Calculations on the reaction [C4H9S]* + Hf(NMe2)4 → NMe2* + [C4H9S]Hf(NMe2)3 (Hf(NMe2)4 = tetrakis(dimethylamido)hafnium) at a full inhibitor layer of butanethiol (bound by BuSH → C4H9S* + ½ H2; 5.0 per nm²) on Mo(110), with half a layer of O in threefold hollows (2×1) (1.82 nm² cell) with rev-vdW-DF2//r²SCAN+rVV10 (remark: not checked against measurements; from a constrained structure, not a true saddle) yield a transition-state energy relative to the separated reactants of 3.32 eV and a barrier height measured from the adsorbed state of 3.93 eV. With transition-state theory on r²SCAN+rVV10, we obtain for the reaction MoO2Br2 → MoO2Br* + Br* at a full inhibitor layer of (dimethylamino)trimethylsilane (bound by SiMe3(NMe2) → SiC5H14N* + ½ H2; 2.0 per nm²) on bare W(110) (1.48 nm² cell, gas at 10 Pa) (remark: not checked against measurements; a higher saddle may lie on the way; the product can fall back, so it assumes a further step that takes 1 s; with estimated vibrations) a log10 of net reaction events per site per second at 250 °C, disregarding competing reactions of -2.7, a log10 of net reaction events per site per second at 400 °C, disregarding competing reactions of -1.9 and a log10 of net reaction events per site per second at 550 °C, disregarding competing reactions of -1.4.